First-principles data

the gas-phase dissociative ionization e⁻ + HfCp2(NH2)2 → HfCp2(NH2)⁺ + NH2 + 2 e⁻ was studied in ωB97M-V//ωB97X-D3(BJ) (remark: not checked against measurements), where its 0 K thermochemical limit for the reaction equals 9.02 eV.
The reaction Hf(THF)* + 4 Cl* → Hf vacancy + HfCl4(THF)(g) at a top Hf atom (originally bonded to 4 O and 3 Cl) on chlorinated monoclinic HfO2(-111), with 9.2 Cl per nm² (1.31 nm² cell) was studied in rev-vdW-DF2//r2SCAN+rVV10 (remark: not checked against measurements; includes the strain of a crowded layer; may include a rearrangement of the surface), where its desorption energy of the etching product equals 1.60 eV.
A defect pair of fluorine incorporated on the carbon sublattice and nitrogen incorporated on the carbon sublattice in 4H-SiC (4H polytype, charge 0, C1 symmetry, atom: the defect's F, with 2 Si as neighbours) was studied in DFT-r2SCAN, where its ∠(Si–F–Si) equals 126 °.
Within DFT-PBEsol, Sc-doped tetragonal (P42/nmc) ZrO2 with Sc on 6.25% of cation sites and compensating vacancies on 1.56% of O sites (clamped to the polar phase's (111) plane at +1% biaxial strain, in its own lowest orientation, one quasi-random Zr30Sc2O63 cell) (remark: the same calculation in r2SCAN+rVV10 missed its lab check) is found to have a mean static dielectric constant at fixed strain of 51.4, a strain-clamped static relative permittivity normal to the film, c axis at about 55° to the normal of 37.0, a smallest principal value of εr^S (static) of 20.6, an intermediate principal value of the clamped static dielectric tensor of 48.5 and a largest eigenvalue of the static dielectric tensor at fixed strain of 85.1.
Within harmonic transition-state theory on RPBE//rev-vdW-DF2, CHCHCO(a) → CCHCO(a) + H(a) on the Rh(111) facet is found to have a decadic logarithm of the forward rate coefficient in s⁻¹ at 200 °C of 8.1, a decadic logarithm of the forward rate coefficient in s⁻¹ at 300 °C of 9.0, a decadic logarithm of the forward rate coefficient in s⁻¹ at 400 °C of 9.6 and a log10 kb (s⁻¹ per site, unit coverages) at 300 °C of 8.4.
Dissolved Ru in Nb2N (P-31m) (rich limits set by the pure elements or spontaneous vacancies, ignoring other compounds) was studied in optB86b-vdW on r2SCAN geometries (remark: not checked against measurements; a lower, disordered structure isn't counted; this route is in doubt), where its equilibrium Ea for interstitial diffusion from the ground-state site, Nb-rich equals 4.16 eV and its equilibrium Ea for interstitial diffusion from the ground-state site, N-rich equals 5.74 eV.
Within CCSD(T)//ωB97X-D3(BJ), the gas-phase dissociation NFCl → NF + Cl (remark: not checked against measurements) is found to have a bond dissociation energy at 0 K of 1.94 eV.
Within ωB97X-D3(BJ), gaseous In(NCO) (name: (isocyanato)indium) is found to have an ω_harm (mode 1 of 6, numbered by increasing wavenumber) of 50 cm⁻¹, an ω_harm (mode 2 of 6, numbered by increasing wavenumber) of 360 cm⁻¹, an ω_harm (mode 3 of 6, numbered by increasing wavenumber) of 664 cm⁻¹, an ω_harm (mode 4 of 6, numbered by increasing wavenumber) of 674 cm⁻¹, an ω_harm (mode 5 of 6, numbered by increasing wavenumber) of 1413 cm⁻¹ and an ω_harm (mode 6 of 6, numbered by increasing wavenumber) of 2304 cm⁻¹.
Within r2SCAN+rVV10, pyridine* on clean Cu(111) (coverage 1.14 per nm², intact) is found to have an adsorption-induced deformation energy of the surface of 0.09 eV, an E(adsorbate in adsorbed geometry) − E(relaxed free adsorbate) of 0.02 eV, an interaction energy of adsorbate and substrate frozen in their adsorbed geometries of -1.09 eV and an adsorption energy contribution from nonlocal vdW correlation of -0.34 eV.
Within RPBE//r2SCAN+rVV10, the reaction Y(C2H5)2* + F* → Y vacancy + YF(C2H5)2(g) at a top Y atom (originally bonded to 8 F) on YF3(010) (1.66 nm² cell) (remark: not checked against measurements) is found to have a desorption energy of the etching product of 2.42 eV.
Within LAK on r2SCAN geometries, P-doped 4H-SiC (P6₃mc, 1.56% of Si sites substituted, 7.6×10²⁰ cm⁻³) (periodic array of neutral dopants, site beside 4 C (quasi-cubic), at the undoped r2SCAN lattice, site symmetry 3m, no spin-orbit coupling) (remark: not checked against measurements; another form is close in energy, and other methods may prefer it) is found to have a Fermi level relative to the conduction band minimum in the rigid-band model of the undoped host with the same number of electrons of 0.284 eV and a g(EF) of the undoped host in the rigid-band model at equal electron concentration of 5.8e+21 per eV per cm³.
An In atom (bonded to 6 O; 2.66 Å from the defect) at interstitial H (charge +1; as a hydroxyl; nearest metals Ga at 2.5 Å, In at 2.7 Å, In at 3.0 Å, In at 3.3 Å and Zn at 3.5 Å) in amorphous multicomponent oxide with In, Ga and Zn cations in a mole ratio of 2:1:1 was studied in DFT-r2SCAN (remark: not checked against measurements; a learned potential made the glass; without the cell's charged background, about 0.2 eV higher per unit of positive charge; with the core hole its sign may differ), where its In 1s binding energy shift without final-state effects, relative to the In average in the defect-free film equals 0.01 eV and its In 1s binding energy shift without final-state effects, relative to the same atom in the absence of the defect equals 0.22 eV.
Within r2SCAN-D4/SMD//B3LYP-D4, the aqueous cleavage of the In-O bond of In(OH)2(H2O)-OZn(OH)(H2O)2 (a cluster model of an oxide of In, Ga, Zn or Sn, such as IGZO or ITO) by F⁻ (3 further explicit waters, etchant at 1 mol/L, a path on which the metal first binds the new group) (remark: this method missed its lab check; the change with temperature is unreliable; the metal has fewer neighbors than in many solids, so may react far more easily than its film; the metal may hold too few waters; ωB97M-V's barriers on metals are below measured ones; forms with a further bridge, which can be much lower, were left out) is found to have a log10 of the per-bond transition state theory rate in s⁻¹ at 80 °C in 1 M etchant of 7.2.
The reaction RuCp2 → C10H9Ru* + H* (by C-H scission, on the surface's metal atoms; RuCp2 = bis(cyclopentadienyl)ruthenium) at a full inhibitor layer of bis(dimethylamino)dimethylsilane (bound by SiMe2(NMe2)2 → SiC4H12N* + C2H6N*; 1.1 per nm²) on clean TiN(100) surface (1.78 nm² cell) was studied in r2SCAN+rVV10 (remark: not checked against measurements), where its transition-state energy relative to the separated reactants equals 1.18 eV, its TS energy on the inhibited surface relative to that on the uninhibited surface, each at its best site equals 0.44 eV and its reaction energy from the separated reactants to the adsorbed products equals 0.15 eV.
Within DFT-r2SCAN, the (112)[1-10] symmetric tilt grain boundary in θ-CuAl2 (remark: may include another fault beside the boundary; a lower structure may exist) is found to have a d_min(Al-Al) of 2.61 angstrom, a smallest distance between an aluminum atom and any copper atom of 2.39 angstrom and a d_min(Cu-Cu) of 2.39 angstrom.
cyclo[CH2CH2CH2CH2CH2CH]* → cyclo[CH2CH2CH2CH2CHCH]* + H* on Mo(321) was studied in rev-vdW-DF2 (remark: not checked against measurements), where its energy of reaction with all species adsorbed separately equals -0.57 eV.
Within DD-RSH-CAM, barium incorporated on the zirconium sublattice in ferroelectric orthorhombic ZrO2 (remark: this charge state isn't settled) is found to have a shortest Ba–O bond length, q = -2 of 2.33 angstrom and a Δr(Ba) from the lattice site, q = -2 of 0.16 angstrom.
A gallium vacancy in GaN (charge -1, spin 1, about Cs symmetry, nucleus: N with 3 Ga at 1.92 to 1.93 Å, with the most spin, mean of 2 alike) was studied in r2SCAN on HSE06 geometries (remark: in a test radical the isotropic part was over 25% off the all-electron value), where its ¹⁴N isotropic hyperfine coupling constant equals 29.7 MHz and its b(¹⁴N) in A∥ = a + 2b equals 18.0 MHz.
gaseous Sn(NEtMe)2 (name: bis(ethylmethylamido)tin) was studied in ωB97M-V//ωB97X-D3(BJ), where its N 2p AO contribution to the ionized MO (vertical ionization) equals 75 %, its H 1s AO contribution to the ionized MO (vertical ionization) equals 13 %, its C 2p AO contribution to the ionized MO (vertical ionization) equals 6 % and its root-mean-square orbital radius r_rms of the electron removed by vertical ionization equals 2.3 angstrom.
wurtzite AlN with Ca on 8.33% of the cation sites and V on 4.17% of the cation sites (stress-free, one quasi-random Al42Ca4V2N48 cell, uniform polarization reversal through the layered hexagonal structure) was studied in DFT-r2SCAN (remark: not checked against measurements), where its energy barrier for polarization reversal equals 198.0 meV per formula unit, its energy difference between the reversed and initial states at fixed dopant positions equals 4.3 meV per formula unit and its spontaneous polarization Ps (half the switched charge along c) equals 126.6 μC/cm².
SiF adsorbed on Si-terminated IrSi(011) (axes b < a < c) was studied in rev-vdW-DF2, where its Bader charge on the adsorbate (net) equals 0.65 e, its change in work function due to adsorption of one adsorbate per 1.57 nm² equals 0.11 eV and its maximum harmonic vibrational wavenumber of the adsorbate equals 845 cm⁻¹.
A surface Ir atom (bonded to H and 9 Ir; 1.2 Å below the adsorbate-free surface's top heavy atom) beside intact adsorbed SiMe3(NHSiMe3) on Ir(111) with a quarter monolayer of O adsorbed at fcc hollows in a (2×2) pattern (coverage 0.98 per nm²) was studied in PBEsol ΔSCF on r2SCAN+rVV10 geometries (remark: its lab check passed, but had no case like this), where its Ir 4f7/2 binding energy (referenced to the Fermi level, calibrated to one measured line) equals 60.31 eV and its Ir 4f7/2 BE shift from the substrate signal equals -0.49 eV.
Within PBE0-D3(BJ), the gas-phase reaction Ir(triaz)3 → Ir(triaz)2 + triaz (triaz: 1,3-diisopropyltriazenido) is found to have a smallest Ir-N interatomic distance to the leaving ligand in the reactant of 2.040 angstrom, a maximum Ir-N distance to the leaving ligand in the reactant of 2.061 angstrom, a sum of Wiberg-Mayer bond orders to the leaving ligand of 1.01, a q_Bader(leaving ligand) in the reactant of -0.45 e and a De (frozen fragment geometries) of 543 kJ mol⁻¹.
Within ωB97M-V//ωB97X-D3(BJ), Ni(PF3)2⁺ → Ni(PF3)⁺ + PF3 (gas phase) (remark: not checked against measurements; the double hybrid and the other functionals disagree) is found to have a dissociation energy at 0 K of 1.37 eV.
gaseous BH3(SMe2) (name: (dimethyl sulfide)trihydridoboron) was studied in binary-encounter-Bethe (BEB) theory on Hartree-Fock orbitals with an ωB97M-V threshold (remark: not checked against measurements), where its total electron ionization (EI) cross-section maximum equals 12.2 Å² and its electron energy at the peak of the ionisation cross section equals 70 eV.
Within r2SCAN+rVV10, the etch step (*Si)2(*SiCl)Si• + HF(g) → (*Si)2(*SiCl)SiF + H(g) (the dangling bond taking F from HF) on Cl-Si(100) surface (2×1, 1 Cl on each dimer atom) (1.18 nm² cell) is found to have an equilibrium length of the product's new Si-F bond of 1.60 angstrom.
The reaction Si* + F* + HBr(g) → SiBr* + HF(g) at a top Si atom (originally bonded to 3 O and 1 F) on amorphous SiO2 with 4.1 F per nm² (1.45 nm² cell) was studied in HSE06-D3(BJ)//r2SCAN+rVV10 (remark: not checked against measurements; one patch of a glass that a learned potential made), where its reaction energy ΔE for taking up the ligand equals 0.52 eV.
cleavage of bromine from surface-bound SiBr3Cl, with SiBr2Cl and Br both staying adsorbed, on C54-TiSi2(111) terminated by silicon was studied in rev-vdW-DF2, where its Si–Br distance in the transition state, breaking bond equals 2.44 angstrom, its abs(ν_imag) at the TS, rigid slab equals 67 cm⁻¹, its net Bader charge of the adsorbate at the transition state equals -0.33 e and its ZPVE correction to the forward barrier height equals -0.02 eV.
Within ωB97X-D3(BJ), the gas-phase reaction Si(OCH3)3(CH2CH2CH3) + cyclo[OSiH2OSiH2OSiH2OSiH2] → Si(OCH3)2(CH2CH2CH3)(OSiH2OSiH2OSiH2OSiH2OCH3) (second reactant: a molecular model of a siloxane ring of four Si; surface modeled: silica) is found to have an activation entropy ΔS‡ at 298 K and 1 bar for the singlet pathway from isolated reactants of -243.7 J/(mol K) and a zero-point energy correction to the activation enthalpy from separated reactants (singlet pathway) of 10.7 kJ mol⁻¹.
An O atom (bonded to C and Si, and to Ru of the surface) of intact adsorbed SiMe3(OEt) on adsorbate-free Ru(0001) (coverage 0.99 per nm²) was studied in r2SCAN ΔSCF on r2SCAN+rVV10 geometries (remark: its lab check passed, but had no case like this; at best metastable, as a reacted form is lower), where its O 1s binding energy (referenced to the Fermi level, calibrated to one measured line) equals 532.42 eV.
Within DFT-HSE06, a nitrogen vacancy in beta-Si3N4 (charge 0, spin 1/2, on the N site with 3 Si at a mean 1.73 Å, about Cs symmetry) is found to have an integrated spin density summed over all N sites of 0.30 electrons and an integrated spin density summed over all Si sites of 0.70 electrons.
the gas-phase reaction PH2(OiPr) → PH + iPrOH was studied in r2SCAN-D4//PBE0-D3(BJ) (remark: not checked against measurements; the products need a change of spin), where its ΔH‡_298K for a single step equals 249.4 kJ mol⁻¹.